Computed values

Calculations on a Zr atom occupying a Gd lattice site (Zr_Gd) in M-type TaGdO4 (1 out of 4) with HSE06 (remark: doubtful: it includes the strain energy of another functional's geometry) yield a substitution energy E_sub of 2.43 eV.
With r²SCAN, we obtain for a Zr atom occupying a La lattice site (Zr_La) in tetragonal Rh5LaSrAs2 (P4/mmm) (1 out of 4) a substitution energy E_sub of -1.00 eV.